First-principles data

* tetragonal MoSi2C3 (I-4m2): PBEsol+DMFT largest paramagnetic-state d-shell local moment at long times 0.403 μB, largest instantaneous d-shell moment m_inst 1.808 μB, effective mass enhancement 1.302
* TiTaAl4 (Amm2): PBEsol+DMFT largest paramagnetic-state d-shell local moment at long times 0.100 μB, largest instantaneous d-shell moment m_inst 1.639 μB, effective mass enhancement 1.066